First-principles data

When Ti3RhAl3Sn2 in P-62m is calculated with PBEsol, the theoretical band-gap energy is 0.00 eV. We ran r²SCAN on rhombohedral ordered Ge₀.₅Si₃.₅C in R3m, #160 and found that its density of electronic states g(E) within roughly 0.2 eV on either side of the Fermi level is 0.070 states/eV per atom. When ZrNi6Al in P4/mmm (+3% biaxial strain in the (110) plane, other dimensions held) is calculated with PBEsol (remark: without LO-TO splitting), the highest optical phonon frequency at Γ is 297 cm^-1. We ran PBEsol on CaZn2P in Cm and found that its E_f is -0.42 eV atom⁻¹. When mitrofanovite Pt₃Te₄ in R3̄m, #166 is calculated with HSE06, the density of electronic states g(E) within roughly 0.2 eV on either side of the Fermi level is 0.344 states/eV per atom. We ran vdW-DF3-opt2 on cubic ScZrRhCu in F4̄3m, #216 (+0.75% (001) biaxial strain) and found that its cell volume per atom is 17.1 Å³/atom. When Ca2Al3 in Fdd2 is calculated with r2SCAN+D3(BJ)+SOC, the density of electronic states g(E) within roughly 0.2 eV on either side of the Fermi level is 0.465 states/eV per atom. We ran r2SCAN+SOC on tetragonal AuIn₂ in I4/mcm, #140 and found that its density of electronic states g(E) within roughly 0.2 eV on either side of the Fermi level is 0.343 states/eV per atom.